Calculated properties

With PBE, we obtain for a (100)-oriented In2GaP3 surface [No. 119] (8.1 Å thick film) a VBM depth below vacuum of 5.11 eV.

With HSE06@PBE, we obtain for a (11-20)-oriented wurtzite zinc(II) sulfide surface (7.6 Å thick film) a VBM depth below vacuum of 7.03 eV. When ZnS (phase not stated) is measured, the ionisation energy is 7.5 eV (photothreshold).

With rVV10, we obtain for a 2D sheet of In2SeS [No. 186] (3 monolayers) (remark: doubtful) a VBM depth below vacuum of 6.11 eV.

With RPBE+D3, we obtain for a slab cut parallel to the (001) plane of indium(I) iodide (around 12 angstroms thick, outermost indium swapped out for gold) a VBM depth below vacuum of 5.13 eV.

With HSE06@PBE, we obtain for a 2D sheet of GaAlTe2 [No. 156] (2 monolayers) (remark: doubtful) a VBM depth below vacuum of 4.91 eV.

With PBE0@PBE, we obtain for a (100)-oriented Mg5Se2Te3 surface [No. 12] (4.6 Å thick film) a VBM depth below vacuum of 6.27 eV.

Calculations on a (11-20)-oriented Na3Cl2Br surface [No. 187] (8.0 Å thick film) with PBE+D3(BJ) yield a VBM depth below vacuum of 6.60 eV.

Calculations on a (001)-oriented rocksalt cadmium(II) sulfide surface [No. 225] (10.8 Å thick film) with PBEsol yield a VBM depth below vacuum of 5.21 eV. Measurements on CdS (phase not stated) find an ionisation energy of 7.26 eV (photothreshold).

With PBEsol+D3, we obtain for a (11-20)-oriented MgCdZnTe3 surface [No. 156] (6.8 Å thick film) a VBM depth below vacuum of 5.45 eV.

With PBE, we obtain for a (100)-oriented gallium orthophosphate surface [No. 82] (7.5 Å thick film) a VBM depth below vacuum of 8.46 eV.

Calculations on a (100)-oriented MgZn4O5 surface [No. 12] (8.7 Å thick film) with HSEsol yield a VBM depth below vacuum of 5.52 eV.

Calculations on a 2D sheet of Sn3Se2S4 with LDA yield a VBM depth below vacuum of 6.70 eV.

Calculations on a slab cut parallel to the (001) plane of hafnium dioxide (thickness: approx. 8 Å) with PBE yield a VBM depth below vacuum of 5.21 eV.

With PBE, we obtain for a (110)-oriented HZO surface [No. 88] (5.4 Å thick film) a VBM depth below vacuum of 5.11 eV.

Calculations on the (11-20) surface of InAlAsBi [R3m] (6.7 Å film) with RPBE yield a VBM depth below vacuum of 4.43 eV.

With HSE06@PBE, we obtain for a (001)-oriented rocksalt calcia surface [No. 225] (11.9 Å thick film) a VBM depth below vacuum of 5.32 eV.